Simulation summary

According to r2SCAN meta-GGA, Hf2NbN3 (C2/m) has a colour CIELAB (L*) of 90, a colour CIELAB (a*) of -1, a colour CIELAB (b*) of 7 and a colour CIELAB (C*) of 7. At the r2SCAN meta-GGA level, Ni2RuIr2 (Immm) shows a mean Bader charge (Ni) of 0.20 e, a mean Bader charge (Ru) of 0.28 e and a mean Bader charge (Ir) of -0.34 e. According to r²SCAN shifted to the HSE06 gap, RbNaNiP2 (Cmcm) has a calculated onset above band gap of 0.18 eV and an onset of direct absorption at 10 per μm of 2.28 eV. At the r2SCAN meta-GGA level, La3Ag4Sn2 (C2/m) shows an interband ε2 (3 eV) of 8.1 and an interband ε2 (5 eV) of 7.7. According to r2SCAN meta-GGA, half-Heusler MnAuSb (remark: metallic, and in good metals electrons carry most of the heat) has a bulk over shear modulus of 3.84, a longitudinal sound speed of 3.54 km/s, a transverse sound speed of 1.55 km/s, a mean sound speed of 1.76 km/s, a Debye temperature of 187 K and a minimum lattice thermal conductivity of 0.47 W/(m K). According to r2SCAN meta-GGA, inverse Heusler Fe2CoAl has a mean Bader basin volume (Fe) of 12.8 Å³, a mean Bader basin volume (Co) of 14.9 Å³ and a mean Bader basin volume (Al) of 6.1 Å³. According to r2SCAN meta-GGA, AgPdPtO4 (Imma) has a net magnetic moment of 0.0 μB/atom. At the r²SCAN+rVV10 level, C16H38Cl2CuN6O8 (P-1) shows a formation energy of -0.2 eV/atom. At the r2SCAN meta-GGA level, magnesium arsenide (P4_2/nmc) shows a nearest neighbours (Mg–As) of 2.56 Å. According to r2SCAN meta-GGA, Ta3B4 (Immm) has a permittivity at 633 nm (ε1) of -3.0 and a permittivity at 633 nm (ε2) of 19. At the r2SCAN meta-GGA level, Fe2P-type Pt2Ge shows a mean Bader basin volume (Pt) of 17.5 Å³ and a mean Bader basin volume (Ge) of 11.4 Å³. According to r²SCAN+U, Ba2Cu2AmNbO8 (P4/mmm) has a sizes of spin moments (with spin-orbit coupling, Cu) of 0.52 μB and a sizes of spin moments (with spin-orbit coupling, Am) of 5.20 μB.